Computed values

1. hexagonal Ta2AlC in P6_3/mmc, no. 194, Ge_{C}: r²SCAN Ge site moment, m(Ge) 0 μB, defect relaxation volume 15.9 Å^3, d_min(Ge-Ta) 2.37 Å